First-principles data

Compound	Symmetry	System	Functional	Remark	Result
an isolated pair of neutral B and In atoms	-	lowest electronic state found, head-on collision, by centre-of-mass energy	scalar-relativistic CCSD(T)	not checked against measurements	apsis of the collision at 1 eV 1.693 Å; apsis of the collision at 3 eV 1.573 Å; apsis of the collision at 10 eV 1.353 Å; apsis of the collision at 30 eV 1.096 Å; apsis of the collision at 100 eV 0.821 Å; apsis of the collision at 300 eV 0.609 Å
solid C3H6Cl6Ge3 (SMILES [Cl][Ge]1([Cl])[CH2][Ge]([Cl])([Cl])[CH2][Ge]([Cl])([Cl])[CH2]1)	-	molecular crystal, space group P-1, 2 formula units per primitive cell, hypothetical packing copied from the Si analogue	r²SCAN+rVV10//rev-vdW-DF2	the same calculation in rev-vdW-DF2 missed its lab check on differences between like compounds	static sublimation energy without vibrational contributions 116.7 kJ/mol; enthalpy of sublimation at 298 K 112.1 kJ/mol
a-In–Ga–Zn–O with cation ratio In:Ga:Zn = 1:2:1	-	O atom (bonded to 1 In and 2 Ga; to 1 In, 2 Ga and 1 Zn without the defect; 3.79 Å from the defect) at an O vacancy (charge 0; the missing O was bonded to 1 In and 2 Ga; nearest metals In at 1.6 Å, Ga at 1.7 Å, Ga at 2.9 Å, In at 3.1 Å and Zn at 3.4 Å)	DFT (r2SCAN)	such values missed their lab check; a learned potential made the glass; includes a lasting rearrangement of the glass	¹⁷O QCC (C_Q) 4.88 MHz; asymmetry η_Q of the quadrupole coupling tensor 0.51
clean (010) face of orthorhombic NiSi (Pnma, shortest axis b)	-	C atom (in C4F6, which has no bond to the surface; bonded to F and 2 C; one of 2 alike) of reacted octafluorocyclobutane (split into C4F6 (with no bond to the surface) and 2 × F (on Si)), adsorbate coverage of 0.89 per nm²	RPBE ΔSCF on r²SCAN+rVV10 geometries	not checked against measurements; the thin slab distorts; the surface is metastable, as it has a lower form; other products may be lower; a charge-transfer final state, so the main line may lie higher	core-level C 1s binding-energy shift (relative to C bonded to 2 F and 2 C in gaseous C4F8, after adding the adsorbate-free surface's work function) -4.88 eV
gas-phase reaction In(iPr-fmd)3 + NH3 → In(NH2)(iPr-fmd)2 + HiPr-fmd	-	iPr-fmd: N,N'-diisopropylformamidinato	PBE0-D3(BJ)	-	modulus of the imaginary harmonic frequency of the transition structure 747 cm-1; d_TS(N-H), breaking bond 1.355 Å; d_TS(In-N), breaking bond 3.392 Å; d(N-H) of the forming bond in the transition state 1.208 Å; d(In-N) of the forming bond in the transition state 2.185 Å
SiH2CH3* → CH3* + SiH2* step on the Si-terminated IrSi(011) surface, indexed with b < a < c	-	-	r²SCAN+rVV10//rev-vdW-DF2	not checked against measurements	ΔE_rxn (species adsorbed separately) -0.32 eV
amorphous InGaZnO4 surface with OH at an areal density of 6.9 nm⁻²	-	surface O atom (bonded to Zn and Ga, and to O of the adsorbate; 0.6 Å below the adsorbate-free surface's top heavy atom) beside intact adsorbed O3, adsorbate coverage of 0.86 per nm²	r²SCAN on r²SCAN+rVV10 geometries	one small patch, and a learned potential made the glass; the surface is metastable, as it has a lower form; a bond of the surface opens	Bader atomic charge q(O) in the electronic ground state -0.69 e
VSi2 (vanadium disilicide)	P6222	randomly placed Si atoms on V sites, 3.2 defects per 100 lattice sites, i.e. 10% of the V sublattice	DFT (PBEsol)	-	typical nearest-neighbor distance d(V–V) 3.08 Å; typical d_NN(V→Si) 2.48 Å; typical nearest-neighbor distance d(Si–Si) 2.46 Å
CCHCHCHC(C)CHC* + O* → CCHC(C)CHCCHC* + OH* step on the (10-11) surface of Ru	-	-	r²SCAN+rVV10//rev-vdW-DF2	not checked against measurements	ΔE_rxn (species adsorbed separately) 0.12 eV
GaBr + I channel of gas-phase GaBrI dissociation	-	-	CCSD(T)//ωB97X-D3(BJ)	not checked against measurements	bond dissociation energy at 0 K 0.85 eV
2H-MoS2:As (P63/mmc, [As] = 7.7×10²⁰ cm⁻³, 2.08% of S sites)	-	layered bulk, neutral dopants in a periodic supercell, undoped r2SCAN+rVV10 lattice parameters, without SOC	LAK on r²SCAN+rVV10 geometries	not checked against measurements	Fermi velocity relative to that of the undoped band, corrected for supercell zone folding 0.97; fraction of spectral weight remaining in the unfolded band at the Fermi surface (FS) 90 %; projection of the band onto As atoms at the Fermi surface 3.4 %; host band weight on the substitution site before doping (at the Fermi surface) 0.6 %
the bcc W(110) / 12.3 B atoms per nm² / bcc W(110) junction	-	listed from the bottom up, close-packed rows parallel	PBEsol + Landauer transport	the same calculation in r2SCAN missed its lab check on sharp joins of pure metals; an idealized interface	RA product 1.11 fΩ m²; mean probability of electron backscattering at the interface 49.7 %; Landauer conductance divided by cross-sectional area 0.4482 ×10¹⁵ S/m²
elementary step CH2OH* → HCHO* + H* on Si-terminated MoSi2(10-11) (hexagonal phase)	-	-	r²SCAN+rVV10//rev-vdW-DF2	not checked against measurements; the surface itself rearranges	ΔE_rxn (species adsorbed separately) -0.88 eV
amorphous HfO2 with 6.7 OH per nm², carrying the product of O-H* + RuCp2 → O-Ru(C5H5)* + CpH	-	reaction Ru(C5H5)* + H2 → RuH* + CpH, 1.19 nm² cell	optB88-vdW//r²SCAN+rVV10	not checked against measurements; a structure isn't fully relaxed; one patch of a glass that a learned potential made; the reference surface relaxed to a lower form	overall energy change of reaction from isolated reactants to isolated products 3.42 eV
polar orthorhombic (Pca21) Hf0.5Zr0.5O2 with Mg on 3.12% of the cation sites and compensating vacancies on 1.56% of the O sites	-	(001) film at -1% biaxial strain, one quasi-random Zr16Hf15MgO63 cell, single domain, axis 1 the long one and 3 along the polarization as counted from fluorite	DFT (PBEsol)	not checked against measurements	elastic stiffness coefficient c11 (Voigt notation) 395 GPa; elastic stiffness coefficient c22 (Voigt notation) 382 GPa; elastic stiffness coefficient c33 (Voigt notation) 391 GPa; elastic stiffness coefficient c23 (Voigt notation) 137 GPa; elastic stiffness coefficient c13 (Voigt notation) 127 GPa; elastic stiffness coefficient c12 (Voigt notation) 168 GPa
otherwise H-terminated Si(001)-(2×1) with rebonded SB steps	-	reaction GeCl2(g) → GeCl2* (addition to dangling bonds; the Ge atom bridges the two sites) at two neighbouring rebonded atoms at a step's foot (bare Si and bare Si), 4.73 nm² surface cell	r²SCAN+rVV10	other bonds change too	ZPE correction to the reaction energy, separated reactants → product 0.03 eV
monoclinic gallium oxide	-	vacant O site next to a C dopant on an O site, charge +1, spin 1/2, on the O site with 3 Ga at a mean 1.91 Å and the O site with 4 Ga at a mean 2.01 Å, about Cs symmetry, nucleus: C with 3 Ga at 1.91 to 1.94 Å, part of the defect and with the most spin	hybrid DFT (HSE06)	this charge is never the stable one	¹³C hyperfine A-tensor eigenvalue closest to zero 46.3 MHz; intermediate-magnitude principal value of the ¹³C hyperfine tensor 46.9 MHz; largest-magnitude principal value of the ¹³C hyperfine tensor 253 MHz; core-polarization contribution to the ¹³C isotropic hyperfine coupling constant -80.7 MHz
Cl at the coincidence interface of Mo(110) with bcc Ta(110)	-	one solute atom per 0.63 nm², matched at 9:8 surface cells, rotated by 19.5°, Ta strained by 1.1% and 1.1%	DFT (r2SCAN)	not checked against measurements; an idealized interface, with no sites tried inside the Ta; an atom of the conductor has entered the other material	E(solute on Ta fracture surface) − E(substitutional solute in bulk Mo) -7.91 eV
TaN/o-ZrO2/TaN stack in short circuit ((001)-oriented Pca2_1 film, Ta-terminated (111) electrodes)	-	t_FE = 8 cation layers, B1-TaN strained to the FE lattice, abrupt monodomain model, P vs. cubic fluorite	r²SCAN+rVV10	this method missed its lab check; an electrode reconstructed; includes any change in the interface's bonding	switching-induced shift of the electron injection barrier (P away from minus toward the electrode) -0.58 eV; change in electron Schottky barrier height on polarization reversal, scaled to a thick film (P away from minus toward the electrode) -0.49 eV; eff. screening length -0.040 Å
layered hexagonal (held flat) GaN with B on 8.33% of the cation sites	-	clamped to the wurtzite phase's (0001) plane at -1% biaxial strain, one quasi-random Ga44B4N48 cell	r²SCAN+rVV10	not checked against measurements	cell length a 3.094 Å; unit-cell parameter c 5.331 Å
gas-phase reaction e + NbF5 → NbF4 + F⁺ + 2e	-	-	ωB97M-V//ωB97X-D3(BJ)	not checked against measurements	thermodynamic threshold (T = 0 K) 22.66 eV
O-site N dopant in a-In2O3	-	on the site of a host O formerly bound to In (2.06 Å), In (2.08 Å), In (2.19 Å) and In (2.24 Å)	HSE06 (relaxed in HSE06)	a learned potential made the glass; not checked against measurements, and a related check on crystals missed; one site in one model	E_c − ε(0/+) 0.40 eV; E_c − ε(-/0) 0.77 eV; ε(-/+) − E_v 1.55 eV; ε(0/+) − E_v 1.74 eV; ε(-/0) − E_v 1.37 eV
Ni	Fm-3m	Co on Ni's site at the 1/2⟨110⟩ edge dislocation, Burgers vector 1/2⟨110⟩, line along ⟨112⟩, glide plane (111), one defect per 8.7 Å of line	r²SCAN on RPBE geometries	this method missed its lab check	segregation energy to the dislocation, sign chosen so that positive means attraction 0.06 eV
O2 adsorbed on OH-terminated amorphous Al2O3 (7.2 OH nm⁻²)	-	molecular adsorption, coverage 0.90 nm⁻²	ωB97M-V//r²SCAN+rVV10	not checked against measurements; one small patch, and a learned potential made the glass; the surface is metastable, as it has a lower form	E_ads (negative for stable adsorption) -0.20 eV